A neutral aluminum-site vacancy (site 2 of 4) in TiAg2Al9 (#123) (48-atom supercell, referenced to the pure elements) was studied in r2SCAN+D3(BJ), where its formation energy equals 0.42 eV.

Within r2SCAN+SOC, a neutral magnesium-on-calcium antisite defect in CaMg2La (#225) (32-atom supercell, referenced to the pure elements) (remark: doubtful: it includes the strain energy of another functional's geometry) is found to have a formation energy of 0.18 eV.

Within GGA-PBEsol, a neutral gallium self-interstitial in Y10Ga3Sb3 (#189) (32-atom supercell, referenced to the pure elements) is found to have a formation energy of -0.22 eV.

A neutral germanium-on-aluminum antisite defect in CaPt2AlGe (#129) (30-atom supercell, referenced to the pure elements) was studied in PET-OMAD-S (machine-learned potential), where its formation energy equals 0.53 eV.

Within r2SCAN+D3(BJ), a neutral magnesium-on-tantalum antisite defect (site 2 of 2) in MgZrTa2O8 (#3) (24-atom supercell, referenced to the pure elements) is found to have a formation energy of 8.95 eV.

A neutral hydrogen interstitial in Hf4ZrC5 (#139) (50-atom supercell, referenced to the pure elements) was studied in HSE (remark: doubtful: it includes the strain energy of another functional's geometry), where its formation energy equals 0.62 eV.

A neutral Mg-on-Pt antisite in MgPtPdAg (Pmmm) (32-atom cell, from the pure elements) was studied in HSE (remark: doubtful: it includes the strain energy of another functional's geometry), where its formation energy equals -0.34 eV.

A neutral niobium-site vacancy (site 1 of 3) in a sheet of Nb3WSe8 (36-atom supercell, referenced to the pure elements) was studied in HSE (remark: doubtful: it includes the strain energy of another functional's geometry), where its formation energy equals 5.82 eV.

A neutral hydrogen interstitial in TiCo2Al2 (#139) (25-atom supercell, referenced to the pure elements) was studied in r²SCAN, where its formation energy equals -0.15 eV.

Within MACE-MPA-0 (machine-learned potential), a neutral germanium-site vacancy (site 2 of 3) in La2PdCu3Ge4 (#115) (30-atom supercell, referenced to the pure elements) is found to have a formation energy of 1.23 eV.

A neutral hydrogen-site vacancy (site 2 of 2) in HfTeH2 (#160) (64-atom supercell, referenced to the pure elements) was studied in HSE (remark: doubtful: it includes the strain energy of another functional's geometry), where its formation energy equals 0.38 eV.

A neutral palladium-site vacancy in La3Pd (#63) (24-atom cell, Pd-rich growth conditions) was studied in OFR2 (remark: doubtful: it includes the strain energy of another functional's geometry), where its formation energy equals 2.02 eV.

A neutral S-on-Ga antisite in HfGaS (P4/nmm) (48-atom cell, from the pure elements) was studied in r²SCAN, where its formation energy equals -1.41 eV.

A neutral lead-site vacancy (next to 4 Se and 2 Te) in Pb6SSe2Te3 (#1) (24-atom supercell, referenced to the pure elements) was studied in LDA (remark: doubtful: it includes the strain energy of another functional's geometry), where its formation energy equals 2.00 eV.

Within r²SCAN, a neutral zirconium-site vacancy (site 2 of 2) in Zr2Ta2WC5 (#8) (30-atom supercell, referenced to the pure elements) is found to have a formation energy of 5.94 eV.

A neutral boron interstitial in Ca6InO8 (#225) (30-atom supercell, referenced to the pure elements) was studied in r²SCAN, where its formation energy equals -5.12 eV.

Within LDA, a neutral Sb-on-P antisite (site 3 of 4) in In8P4As3Sb (P3m1) (48-atom cell, from the pure elements) (remark: doubtful: it includes the strain energy of another functional's geometry) is found to have a formation energy of 0.07 eV.

Within HSE, a neutral aluminum-site vacancy (12-fold site) in ZrFe4Al8 (#12) (26-atom supercell, referenced to the pure elements) (remark: doubtful: it includes the strain energy of another functional's geometry) is found to have a formation energy of 2.12 eV.

Within GGA-PBEsol, a neutral Br vacancy in KCaBr3 (R-3) (30-atom cell, from the pure elements) is found to have a formation energy of 4.16 eV.

A neutral phosphorus-on-mercury antisite defect in Sr2HgPBi (#11) (30-atom supercell, referenced to the pure elements) was studied in HSE (remark: doubtful: it includes the strain energy of another functional's geometry), where its formation energy equals 0.97 eV.

A neutral hydrogen interstitial in SrTeO4 (#88) (24-atom supercell, referenced to the pure elements) was studied in GGA-PBEsol (remark: doubtful: it relaxed to a cell whose proportions differ from the given one's by over 8%), where its formation energy equals -0.14 eV.

Within r2SCAN+D3(BJ), a neutral strontium-site vacancy in Sr2IrPdO6 (#2) (30-atom supercell, referenced to the pure elements) (remark: doubtful: it includes the strain energy of another functional's geometry) is found to have a formation energy of 8.31 eV.

A neutral gold-on-zirconium antisite defect in ZrRuAu2 (#123) (32-atom supercell, referenced to the pure elements) was studied in GGA-PBEsol, where its formation energy equals 3.17 eV.

A neutral titanium-site vacancy in Ti4TaGe3 (#140) (32-atom supercell, referenced to the pure elements) was studied in HSE (remark: doubtful: it includes the strain energy of another functional's geometry), where its formation energy equals 2.81 eV.